Calculated properties

According to optB88-vdW, Mo8C3P (P422, #89) (remark: doubtful: it includes the strain energy of another functional's geometry) has an E_f of 0.1 eV/atom.
At the DFT-PBEsol level, NiZr3(110) (Cmcm, #63) (t_film = 12.3 Å) shows an electron work function of 3.5 eV.
According to SCAN+rVV10, substitutional Si on the As site (site 2 of 3) in In5PAs3Sb (C2, #5) (1/9 substitution) (remark: doubtful: it includes the strain energy of another functional's geometry) has a substitution energy of 1.6 eV.
According to DFT (r2SCAN), CuAg4(100) (C2/m, #12) (t_film = 9.4 Å) (remark: doubtful: the k-mesh, or the interpolation on it, may be too coarse) has an electron work function of 4.1 eV.
At the HSE12+SOC level, a thin film exposing the (101) face of BiLu2O2 (approximately 7 Å thick, indexed in the ordered unit cell, with Y on the outermost Lu sites) shows a DOS within ~0.2 eV of EF of 0.189 states/eV per atom.
At the vdW-DF level, substitutional O on the N site in ZnCa3N (Pm-3m, #221) (1/8 substitution) (remark: doubtful) shows a DOS within ~0.4 eV of EF of 0.678 states/eV per atom.
At the MACE-MPA-0 (machine-learned potential) level, YHf4Co5 (P4/mmm) shows a bulk modulus B of 124 GPa.
According to DFT-PBEsol, a thin film exposing the (010) face of PbInBa2P (thickness t ≈ 10 Å (ordered-cell indices)) has an ionization potential of 3.3 eV.
At the hybrid DFT (HSE06) level, substitutional Sb on the P site in SnCaP2O8 (C2/m, #12) (1/6 substitution) shows a computed largest energy gap near the Fermi level of 4.803 eV and a computed electronic gap between occupied and empty levels of 4.803 eV.
According to HSEsol, BiNiTe(110) (Pmn21, #31) (t_film = 12.7 Å) has a DOS within ~0.2 eV of EF of 0.462 states/eV per atom.
At the DFT (r2SCAN) level, substitutional Pd on the Ru site in Ru2SrGeP (I4mm, #107) (1/10 substitution) shows a substitution energy of -0.3 eV.
At the HSE12s level, In4Pd5Hf(110) (P4/mmm, #123) (t_film = 9.4 Å) (remark: doubtful: it includes the strain energy of another functional's geometry) shows a γ_surf of 1.0 J/m².